InSn [P4/mmm] (-2% uniaxial strain along [100]) was studied in r2SCAN (remark: doubtful: the k-mesh, or the interpolation on it, may be too coarse), where its lowest ω_opt(Γ) (< 0 if imaginary) equals -31.13 1/cm. Within PET-OMAD-S (machine-learned potential), Ti2NbMoN2 [#44] is found to have a lowest ω_opt(Γ) (< 0 if imaginary) of 144.0 1/cm. Within PBEsol, AgCuSb [#216] (-4.5% (001) biaxial strain, out-of-plane dimension fixed) is found to have a lowest ω_opt(Γ) (< 0 if imaginary) of 128.0 1/cm. Within HSE06, WAl2 [#63] (at a pressure of 6 GPa) is found to have a lowest ω_opt(Γ) (< 0 if imaginary) of 134.7 1/cm.